First-principles data

Compound & System & Functional & Remark & Molecular adsorption energy, E(surface + molecule) − E(surface) − E(molecule) [eV] \\
\hline
clean W(110) surface & bis(2,4-dimethylpentadienyl)ruthenium adsorbed, 1.13 nm² cell & RPBE//r2SCAN+rVV10 & not checked against measurements; crowded by its periodic images; the adsorbed molecule has a nearly broken bond & -1.21 \\
a-HfO₂ (6.7 OH/nm²) & (cyclopentadienyl)tris(dimethylamido)hafnium adsorbed on a full inhibitor layer of acetylacetone (enol) (bound by Hacac + OH* → C5H7O2* + H2O; 3.3 per nm²), 1.19 nm² cell & ωB97M-V//r2SCAN+rVV10 & not checked against measurements; one patch of a glass that a learned potential made & -0.88 \\
a-Al₂O₃ (7.2 OH/nm²) & MoCl5 adsorbed on a full inhibitor layer of butanoic acid (bound by nPrCOOH + OH* → C4H7O2* + H2O; 4.5 per nm²), less one molecule per cell,, 1.11 nm² cell & rev-vdW-DF2//r2SCAN+rVV10 & not checked against measurements; one patch of a glass that a learned potential made; the reference layer relaxed to a lower form; the slab has a lower form & -1.20 \\
a-SiO₂ (4.1 OH/nm²) & Mo(CO)6 adsorbed on a full inhibitor layer of butyltrihydroxysilane (bound by Si(nBu)(OH)3 + H* → SiC4H11O2* + H2O; 2.8 per nm²), less one molecule per cell,, 1.45 nm² cell & ωB97M-V//r2SCAN+rVV10 & not checked against measurements; one patch of a glass that a learned potential made; the slab has a lower form & -0.87 \\
bare Pt(111) & (dimethylamino)trimethylsilane adsorbed, 1.07 nm² cell & RPBE//r2SCAN+rVV10 & not checked against measurements; its electronic state is in doubt & 0.56 \\
hydroxylated monoclinic ZrO2(-111), with 4.5 bridging OH per nm² & MoCl5 adsorbed on a full inhibitor layer of acetic acid (bound by AcOH + OH* → C2H3O2* + H2O; 4.5 per nm²), less one molecule per cell,, 1.33 nm² cell & HSE06-D3(BJ)//r2SCAN+rVV10 & not checked against measurements & -1.20 \\
a-Si₃N₄ slab terminated by NH₂ (4.3 nm⁻²) and NH (4.3 nm⁻²) & dichlorobis(cyclopentadienyl)hafnium adsorbed on a full inhibitor layer of acetic acid (bound by AcOH + NH2* → C2H3O2* + NH3; 4.3 per nm²), 1.16 nm² cell & rev-vdW-DF2//r2SCAN+rVV10 & not checked against measurements; one patch of a glass that a learned potential made; the slab has a lower form & -0.78 \\
bare TiN(100) & ZrCl4 adsorbed on a full inhibitor layer of butanethiol (bound by BuSH → C4H9S* + ½ H2; 5.6 per nm²), less one molecule per cell,, 1.78 nm² cell & r2SCAN+rVV10 & not checked against measurements; its electronic state is in doubt; the reference layer relaxed to a lower form & -0.37 \\
clean Mo(110) surface & tetrakis(dimethylamido)hafnium adsorbed on a full inhibitor layer of aniline (bound by aniline → C6H6N* + ½ H2; 2.6 per nm²), 1.54 nm² cell & rev-vdW-DF2//r2SCAN+rVV10 & not checked against measurements & -0.76 \\
clean Ru(0001) surface & bis(2,4-dimethylpentadienyl)ruthenium adsorbed, 1.01 nm² cell & RPBE//r2SCAN+rVV10 & not checked against measurements; crowded by its periodic images; the adsorbed molecule has a nearly broken bond & 0.47 \\
clean Cu(111) surface & TaCl5 adsorbed on a full inhibitor layer of aniline (bound by aniline → C6H6N* + ½ H2; 5.4 per nm²), 1.48 nm² cell & r2SCAN+rVV10 & not checked against measurements & -0.39 \\